First-principles data

Q: What does AM05 give for SnPb3S3Se (space group Cm) (remark: doubtful: the cell and its end members may not have kept one structure)?
A: The energy of mixing from Pb4S3Se and Sn4S3Se in the C2/m structure is 4.446 meV/atom.